We ran r²SCAN+rVV10 on BuSH adsorbed on bare Ge(100), with buckled dimers (p(2×2)) (molecular adsorption, coverage 0.78 nm⁻²) and found that its shortest adsorbate–surface S–Ge distance is 2.47 Å and its largest change in sulfur-hydrogen bond length on adsorption is 0.010 Å.